DFT results

* AlB2-type Zn₂Sc: MACE-MPA-0 (machine-learned potential) bulk modulus B0 73 GPa
* Co₄AlNb in F4̄3m: PBEsol bulk modulus B0 239 GPa
* AlIn₄N₄As in Imm2: SevenNet-l3i5 (machine-learned potential) bulk modulus B0 106 GPa
* ZnSb2S in R3m: PET-OMAD-S+D3(BJ) (machine-learned potential) bulk modulus B0 44 GPa
* Mo3AsP2 in P-6m2: PET-OMat-S (machine-learned potential) bulk modulus B0 198 GPa
* Sn₂CdPbS₄ in P2/m: PBEsol bulk modulus B0 64 GPa
* VZr₂CN₂ in Cm: PBEsol bulk modulus B0 235 GPa
* InGa3N2As2 in P3m1: PBEsol bulk modulus B0 88 GPa
* RbAuS in P-6m2: MACE-MPA-0 (machine-learned potential) bulk modulus B0 35 GPa
* PdHf₂Mg₂ in I4/mmm: PET-OMAD-S (machine-learned potential) bulk modulus B0 69 GPa
* Ti2N2O in I4/mmm: PBEsol bulk modulus B0 180 GPa
* ZnRb₂GeSe₄ in I4̄2m: PBEsol bulk modulus B0 24 GPa
* Pd₂RbCs₃Te₄ in C2: PET-OMat-S (machine-learned potential) bulk modulus B0 21 GPa
* Pd4TeSe7 in P3m1: PBEsol bulk modulus B0 76 GPa
* Ru2Rh4In5Ga in I4mm: PET-OMat-S (machine-learned potential) bulk modulus B0 153 GPa
* PtIrRuV in Pmmm: PBEsol bulk modulus B0 322 GPa